Simulation summary

Within r2SCAN+rVV10 with HSE06 band edges, a hexagonal Zr(0001)/cubic ZrO2(111) Schottky contact (remark: this method failed a lab check: a barrier's change between two metals on one substrate) is found to have an electron barrier of 1.01 eV and a hole barrier of 3.98 eV. Measurements on Zr on ZrO2 find a Schottky barrier for electrons of 1.8 eV (passive or anodic film on its parent metal, in electrolyte, internal photoemission).